First-principles data

La3GaN (space group Imma); r2SCAN+rVV10; plasma energy ħω_p: 3.30 eV; root-mean-square Fermi velocity: 4.85 ×10⁵ m/s; ρ$_{0}$ × λ: 22.2 ×10⁻¹⁶ Ω m²; ω$_{p}$,min: 3.25 eV; largest principal value of ω$_{p}$: 3.35 eV; figure of merit ρλ along the optimal transport axis: 21.8 ×10⁻¹⁶ Ω m²
PSb$_{2}$SeY$_{4}$ (space group P2/m); r2SCAN+rVV10; E$_{form}$: -1.69 eV/atom
CuMnPd$_{2}$ (space group Fm$\bar{3}$m); r2SCAN meta-GGA; elastic shear modulus: 52.0 GPa; elastic modulus: 140 GPa; Poisson ratio (ν): 0.35; calculated density: 9.79 g/cm3; B: 155 GPa; A$_{U}$: 3.7
AuLaPdSn$_{2}$ (space group I$\bar{4}$m2); r2SCAN meta-GGA; imaginary part of the dielectric constant due to interband transitions at 0.5 eV: 19; imaginary part of the dielectric constant due to interband transitions at 0.75 eV: 22; imaginary part of the dielectric constant due to interband transitions at 1 eV: 17; imaginary part of the dielectric constant due to interband transitions at 1.25 eV: 14; imaginary part of the dielectric constant due to interband transitions at 1.5 eV: 16; imaginary part of the dielectric constant due to interband transitions at 2 eV: 15
BaCu2SiSe3S (space group P1); r2SCAN+rVV10; electron DOS effective mass: 0.44 m_0; effective DOS N$_{c}$ (T = 300 K): 7.4e+18 cm⁻³; energy difference between the first and second conduction bands: 1.12 eV; effective mass (holes): 0.95 m_0; m$_{dh}$*: 1.1 m_0; N$_{V}$ (300 K): 2.8e+19 cm⁻³
LaRh2GaSi (space group P4/nmm); r2SCAN meta-GGA; V$_{zz}$ at the La nucleus: 5.90 ×10²¹ V/m²; asymmetry parameter η of the La EFG tensor: 0.00; La quadrupolar coupling magnitude: 29.4 MHz; highest ν$_{NQR}$(La): 6.30 MHz; V$_{zz}$ at the Ga nucleus: -3.83 ×10²¹ V/m²; asymmetry parameter η of the Ga EFG tensor: 0.00
triclinic Rb2MoBrCl6 (space group P1, #1); r2SCAN+U+rVV10; E$_{form}$: -1.40 eV/atom
BRuW (space group C2/m); r2SCAN meta-GGA; E$_{form}$: -0.25 eV/atom
As$_{2}$Au$_{3}$F$_{18}$ (space group P2$_{1}$/c); r2SCAN+rVV10; number of electrons in occupied 2p states per F atom: 5.5; fluorine 2p band centre (filled states only, valence band top at zero): -3.58 eV
Rb2CuGeCl5 (space group Cmc21); r2SCAN+rVV10; effective electron mass in the a direction: 0.33 m_0; c-axis electron effective mass: 2.2 m_0
Ag$_{2}$Ba$_{2}$F$_{2}$STe (space group P4mm); r2SCAN shifted to the HSE06 gap; refractive index extrapolated to infinite wavelength: 2.32; ε$_{inf}$: 5.39; refractive index at 589 nm: 2.50; optical birefringence (λ → ∞): 0.034; optical anisotropy Δn (589 nm): 0.087; direct absorption onset at α = 1 μm⁻¹: 2.30 eV
Al$_{5}$Cu$_{7}$Ti (space group Imm2); r2SCAN meta-GGA; number of electrons in occupied 3d states per Ti atom: 3.0; titanium 3d band centre (filled states only, Fermi level at zero): -1.41 eV; number of electrons in occupied 3d states per Cu atom: 9.7; copper 3d band centre (filled states only, Fermi level at zero): -3.64 eV; number of electrons in occupied 3p states per Al atom: 2.5; aluminum 3p band centre (filled states only, Fermi level at zero): -3.90 eV
Ba$_{3}$LaLuS$_{6}$ (space group R$\bar{3}$c); r2SCAN+rVV10 shifted to the HSE06 gap; refractive index extrapolated to infinite wavelength: 2.29; ε$_{inf}$: 5.27; refractive index at 589 nm: 2.42; optical birefringence (λ → ∞): 0.092; optical anisotropy Δn (589 nm): 0.126; reciprocal dispersive power: 13
monoclinic C13H9CoNO5 (space group C2/c, #15); r2SCAN+rVV10; d$_{NN}$(H–C): 1.08 Å; d$_{NN}$(C–O): 1.26 Å; d$_{NN}$(N–O): 1.33 Å; closest C–C contact distance: 1.38 Å; d$_{NN}$(Co–O): 2.02 Å
AgIn$_{3}$La$_{2}$ (space group Cm); r2SCAN meta-GGA; DOS(E$_{F}$): 0.61 per eV per atom
AlGa$_{2}$La$_{3}$ (space group P4/mmm); r2SCAN meta-GGA; number of electrons in occupied 5d states per La atom: 2.2; lanthanum 5d band centre (filled states only, Fermi level at zero): -1.86 eV; number of electrons in occupied 4f states per La atom: 0.2; lanthanum 4f band centre (filled states only, Fermi level at zero): -0.98 eV; number of electrons in occupied 4s states per Ga atom: 1.2; gallium 4s band centre (filled states only, Fermi level at zero): -5.86 eV